DFT results

Cu2CdSnS2Se2 (space group Fmm2), phosphorus substituting for selenium, sublattice concentration 1/8 by hybrid DFT (HSE06) -> calculated largest gap near EF 0.693 eV, calculated E_LUMO − E_HOMO 0.000 eV
Hf2Zr2CN (space group C2) by vdW-DF-cx -> electronic DOS in a window of about ±0.4 eV centered on the Fermi energy 0.535 states/eV per atom
Sr2Pt3Ga4Sn (space group P-4m2), potassium substituting for strontium, sublattice concentration 1/8 by DFT (r2SCAN) -> lattice parameter a 4.372 Å, unit-cell edge length c 10.84 Å, mean dopant–neighbour distance over the 16 closest atoms 3.417 Å, per-atom volume change ΔV/V0 0.185 %
Ni3AuSb8 (space group R-3) by PBEsol+DMFT -> maximum dynamically screened moment of a d shell in the paramagnetic state 0.043 μ_B, maximum instantaneous local moment of a d shell 0.994 μ_B, quasiparticle mass enhancement 1.088
ZrPdAl5 (space group P4/mmm), nickel substituting for palladium, sublattice concentration 1/4 by optB88-vdW (remark: doubtful: it includes the strain energy of another functional's geometry) -> substitutional energy 0.21 eV
Ti7C3N4 (space group R-3m), zirconium substituting for titanium (site 2 of 4), x_Zr = 14.3% by DFT (r2SCAN) -> electronic DOS in a window of about ±0.4 eV centered on the Fermi energy 0.315 states/eV per atom
Ta3As (space group P1), neutral arsenic vacancy defect, cell size N_atoms = 32 by DFT (r2SCAN) -> electronic DOS in a window of about ±0.4 eV centered on the Fermi energy 0.608 states/eV per atom
IrRhCoAl3 (space group P4mm) by DFT (r2SCAN) -> atomic volume 12.7 Å^3/atom
Pb3SnS4 (space group P21/m), (010) surface, 8.3 Å film by HSEsol -> calculated direct band gap 2.006 eV
VWGeSi3 (space group P4mm) by DFT (LDA) -> electronic DOS in a window of about ±0.2 eV centered on the Fermi energy 0.337 states/eV per atom
BaSrIn2P2 (space group Imma) by PET-MAD-S 1.6 (machine-learned potential) -> arithmetic mean of the Voigt and Reuss shear moduli 18.23 GPa, Young's modulus E in the Hill approximation 46.59 GPa, ω_max(Γ) of the simulation cell 322.4 cm^-1, formation energy referenced to the P4/nmm phases of SrInP and BaInP 14.98 meV atom⁻¹, Poisson's ratio (Voigt–Reuss–Hill average) 0.278, vL (polycrystal) 3.604 km s⁻¹
CaMgCu (space group P31m), platinum substituting for copper (next to 3 Ca and 6 Mg), sublattice concentration 1/18 by DFT (r2SCAN) -> substitutional energy -2.30 eV
dimagnesium tricarbide (Mg2C3) (space group C2/m), tungsten substituting for magnesium, sublattice concentration 1/16 by DFT (r2SCAN) -> total spin moment per cell 2 μ_B
BaMnAs2O8 (space group C2/m) by SevenNet-0 (machine-learned potential) (remark: not the ground state) -> atomic volume 14.9 Å^3/atom
NaTeAsO5 (space group P-1) by DFT (r2SCAN) -> calculated VBM–CBM gap 3.74 eV
Sr2PdIn2Sn4 (101) (space group I4/mmm), 5.7-Å-thick slab by DFT (PBEsol) -> workfunction 3.28 eV
CaCo3B2 (space group P6/mmm) by HLE17 -> electronic DOS in a window of about ±0.4 eV centered on the Fermi energy 0.417 states/eV per atom
TaNbInC (space group P-6m2) by DFT (PBEsol) -> elastic constant C33 299.0 GPa, elastic constant C44 116.5 GPa, Poisson's ratio (Voigt–Reuss–Hill average) 0.246, vL (polycrystal) 5.492 km s⁻¹, transverse elastic wave velocity in the polycrystal 3.186 km s⁻¹, θD from elastic constants 423.1 K
LiAg3Cl4 (space group I-42m) by DFT (PBEsol) -> electron band mass 0.35 m_0
Al7As4Sb3 (space group Imm2) by DFT (r2SCAN) -> lattice parameter a 4.167 Å, b-axis lattice constant 29.18 Å, unit-cell edge length c 5.881 Å
BaAu3Ge (100) (space group I4mm), 9.5-Å-thick slab by DFT (PBEsol) -> electronic DOS in a window of about ±0.2 eV centered on the Fermi energy 0.526 states/eV per atom
MnAu2Al (space group P63/mmc), neutral O interstitial, 32-atom cell by SOGGA -> electronic DOS in a window of about ±0.4 eV centered on the Fermi energy 0.344 states/eV per atom, spin polarization near EF -8.45 %, maximum local spin moment 4.009 μ_B
Sn5Te6 (110) (space group C2/m), 12.4-Å-thick slab by r²SCAN+D3(BJ)-ATM -> workfunction 4.69 eV
delafossite CuAlO2 (space group R-3m), W substituting for Cu, 1 in 16 by vdW-DF-C09 (remark: doubtful: the moment doesn't fit the electron count, so bands are partly filled on this k-mesh) -> total spin moment per cell 3.9 μ_B, maximum local spin moment 2.552 μ_B
half-Heusler ZrIrAs (space group F-43m), (110) surface, 12.9 Å film by SevenNet-l3i5 (machine-learned potential) -> surface energy γ 1.29 J/m2
AlBiS2 (010) (space group P2/c), 10.5-Å-thick slab by r²SCAN+SOC -> workfunction 5.25 eV
YB (100) (space group Cmcm), 3.5-Å-thick slab by r²SCAN+D3(BJ) -> surface energy γ 1.78 J/m2
Ta3Cr2Mn (space group Cmmm) by PET-OMat-S (machine-learned potential) -> arithmetic mean of the Voigt and Reuss shear moduli 82.88 GPa, Young's modulus E in the Hill approximation 221.0 GPa, ω_max(Γ) of the simulation cell 267.3 cm^-1, formation energy referenced to the Cmmm phases of Cr5Mn and Ta5Mn -112.3 meV atom⁻¹, Poisson's ratio (Voigt–Reuss–Hill average) 0.333, vL (polycrystal) 5.005 km s⁻¹
LaYBi2 (space group R-3m), silicon substituting for bismuth, sublattice concentration 1/14 by hybrid DFT (HSE06) -> electronic DOS in a window of about ±0.4 eV centered on the Fermi energy 0.180 states/eV per atom
PdAu4Ag3 (100) (space group I4/mmm), 4.0-Å-thick slab by EAM (force field) -> surface energy γ 1.12 J/m2
Al6P2As3Sb (space group Pmm2) by DFT (PBEsol) -> formation energy -0.40 eV atom⁻¹
TaW3Mo4 (010) (space group Immm), 11.2-Å-thick slab by hybrid DFT (HSE06) -> workfunction 4.72 eV